According to GGA-PBEsol, Hg substituting for Ga (site 1 of 4) in AlInGa2N2As2 (Pmm2) (25% Hg) has an a-axis length of 3.636 angstrom, a b-axis lattice constant of 3.595 angstrom, a c-axis length of 21.84 angstrom, an average distance from the dopant site to its 2 nearest neighbors of 2.298 angstrom and a relative change in volume per atom of 3.264 %. According to PBE0@PBE, a (100) slab of orthorhombic perovskite NaMgF3 (11.0 Å thin film) has an IP of 10.34 eV. At the RPBE level, a (100) slab of orthorhombic CdHgZnTe3 (Imm2, #44) (9.0 Å thin film) (remark: doubtful: it includes the strain energy of another functional's geometry) shows a surface energy σ of 0.10 J/m². At the LDA level, Hf2VC3 (P2/m) shows a D(E) averaged from about 0.4 eV below to about 0.4 eV above E_F of 0.351 states/eV per atom. At the HSE level, a neutral vacant oxygen site (VO) in a sheet of Tl2O (supercell of 36 atoms) shows an IP of 3.93 eV. According to GGA-PBE, titanium substituting for tantalum (TiTa) (site 1 of 2) in rhombohedral NaLiTa2O6 (R3, #146) (1 out of 8) has an a-axis length of 5.391 angstrom, a c-axis length of 13.88 angstrom, an average distance from the dopant site to its 6 nearest neighbors of 1.990 angstrom and a relative change in volume per atom of -0.318 %. At the optB88-vdW level, Br substituting for Te in PbSnSe2Te (R3m) (1 in 7) shows a D(E) averaged from about 0.4 eV below to about 0.4 eV above E_F of 0.488 states/eV per atom. According to LDA, rhombohedral SnGeSeTe (R3m, #160) has a C13 of 29.62 GPa, a C33 of 55.45 GPa, a C44 of 39.65 GPa and a Poisson's ratio (Hill) of 0.226.